rev-vdW-DF2//r2SCAN+rVV10 predicts that the reaction RuCpEt(CO)2 → Ru(C5H5)Et(CO)* + CO* (RuCpEt(CO)2 = dicarbonyl(cyclopentadienyl)(ethyl)ruthenium) at a full inhibitor layer of acetic acid (bound by AcOH → C2H3O2* + ½ H2; 7.6 per nm²), less one molecule per cell, on bare Ru(0001) (1.57 nm² cell) (remark: not checked against measurements; a structure isn't fully relaxed; from a constrained structure, not a true saddle) has a TS energy relative to separated reactants of 2.29 eV, an activation barrier relative to the adsorbed state of 2.72 eV and a TS energy on the inhibited surface relative to that on the uninhibited surface, each at its best site of 4.95 eV.

ωB97M-V//r2SCAN+rVV10 gives the reaction O-H* + Ru(EtCp)2 → O-Ru(EtCp)* + EtCpH (Ru(EtCp)2 = bis(ethylcyclopentadienyl)ruthenium) at a full inhibitor layer of acetic acid (bound by AcOH + OH* → C2H3O2* + H2O; 4.5 per nm²), less one molecule per cell, on hydroxylated (-111) surface of monoclinic ZrO2, with 4.5 bridging OH groups per nm² (1.33 nm² periodic slab model) (remark: not checked against measurements) a TS energy relative to separated reactants of 2.13 eV, an activation barrier relative to the adsorbed state of 3.46 eV, a TS energy on the inhibited surface relative to that on the uninhibited surface, each at its best site of 1.12 eV, an energy change of reaction from isolated reactants to adsorbed products of 1.09 eV and a reaction energy to the fully separated products, referenced to the separated reactants of 1.49 eV.